Calculated properties

CaVSi2O6 [C2/c]
functional: r²SCAN+U
modulus of rigidity: 65 GPa
elastic modulus: 164 GPa

Ti3ON [C2/m]
functional: r2SCAN
formation energy per atom: -1.94 eV/atom